DFT results

[PBE] MoGe2 (Pnma) (remark: doubtful: it includes the strain energy of another functional's geometry): energy of formation = -0.14 eV/atom
[PBE] MgH₄ZnO₄, neutral oxygen vacancy (2-fold site) in a sheet, 20-atom cell, from the pure elements: defect formation energy = 3.51 eV
[PBEsol] K2Hg2BiSb (P-6m2), neutral Hg-on-Bi antisite, 24-atom cell: mean outward shift of the defect site's first shell of neighbours = -0.045 Å, largest shift of a host atom = 0.062 Å
[LDA] Hf₂ZrS₆ (C2/m, no. 12): volume = 20.8 Å³/atom
[PBEsol] EuB₆ (Pm3̄m, no. 221), neutral boron vacancy, 28-atom cell, Eu-rich: defect formation energy = 3.55 eV
[r2SCAN] NbO₂ (C2/m, no. 12): energy of formation = -2.80 eV/atom; vs lab value: NbO2 (I41/a): formation enthalpy = -796.2 kJ/mol (298 K)
[PBEsol] Na2TaNbO6 (R3): static permittivity = 83.1
[r²SCAN+D3(BJ)] TaMoS3Te (P3m1): lattice constant a = 3.336 Å, lattice constant c = 12.62 Å